| Compound | Symmetry | System | expt. | Method | Remark | Result |
|---|---|---|---|---|---|---|
| CuMgCa(100) | P4/nmm, No. 129 | 16.9 Å thick film | - | HSE06 | - | density of states within about 0.2 eV of the Fermi level 0.546 states/eV per atom |
| AlInBeSe4 | I-4, No. 82 | Sn substituting for In (Sn_In), 1-in-8 replacement | - | TASK | - | calculated widest gap near the Fermi level 1.673 eV; calculated gap between filled and empty levels 0.000 eV |
| PtSnSe4 | C2/m, No. 12 | freestanding sheet, 1 monolayer | - | rev-vdW-DF2 | - | hole mass (harmonic mean over directions) 0.422 m_e |
| USbSe(100) | P4/nmm, No. 129 | 6.1 Å thick film | - | HSE06 | doubtful: differences from other cells or methods may come from unequal k-meshes, smearings or other settings | largest spin moment on one atom 2.392 μB |
| Pd2YMg(110) | P4/mmm, No. 123 | 4.8 Å thick film | - | TASK | - | work function 2.93 eV |
| ZnCdSiO4 | Cm, No. 8 | Au substituting for Zn (Au_Zn) (3-fold site), 1-in-4 replacement | - | AM05 | - | net spin moment of the cell 0.919 μB; largest spin moment on one atom 0.360 μB |
| Al2BAs3(010) | Imm2, No. 44 | 17.1 Å thick film | - | HSE06 | - | surface energy 1.04 J/m² |
| ScZn2Ga2 | I4/mmm | Al substituting for Ga, 1 in 10 | - | GAM | doubtful: it includes the strain energy of another functional's geometry | substitution energy 0.45 eV |
| ordered Mg1.5Zn0.5ScAu | P-4m2, No. 115 | neutral Sc vacancy (V_Sc), vs. pure elements, 32 atoms/cell | - | r2SCAN | - | formation energy 1.03 eV |
| Hf3Ba3As2P4 | P-1, No. 2 | - | - | PET-OMat-S (machine-learned potential) | - | volume 25.5 Å³ per atom |
| β-NaFeO2-type ZnGeN2 | - | - | band gap = 3.4 eV (vapor-liquid-solid grown, photoluminescence) | r2SCAN | - | calculated band gap 2.27 eV |
| rhombohedral GaLaO3 | - | Be substituting for Ga (Be_Ga), 1-in-6 replacement | - | r2SCAN | - | net spin moment of the cell 1 μB; largest spin moment on one atom 0.388 μB |
| ordered CuSbSe0.5S0.5Te | P2/m, No. 10 | - | - | MACE-MPA-0+D3(BJ) (machine-learned potential) | - | bulk modulus 43 GPa |
| Mn3Ge | R-3m | - | - | PET-OMat-S (machine-learned potential) | - | volume 12.2 Å³ per atom |
| NbSiSb(100) | P4/nmm, No. 129 | 9.1 Å thick film | - | HSE06 | doubtful: it includes the strain energy of another functional's geometry | surface energy 1.82 J/m² |
| Rh5PtNi2 | I4/mmm | neutral O interstitial, 32-atom cell | - | r2SCAN | - | largest shift of a host atom 0.170 Å |